Sn2SeTe [R-3m] by DFT (PBEsol) -> density 6.461 g/cm³, mean distance to the nearest neighbour 3.023 Å, lattice constant a 4.328 Å, lattice constant c 21.10 Å, mean distance from the Sn site to its 6 nearest neighbours 3.057 Å
Sr3PbF8 [Cmmm] by DFT (PBE) -> density 5.053 g/cm³, mean distance to the nearest neighbour 2.539 Å, lattice constant a 8.327 Å, lattice constant b 11.78 Å, lattice constant c 4.166 Å, mean distance from the Sr site to its 8 nearest neighbours 2.542 Å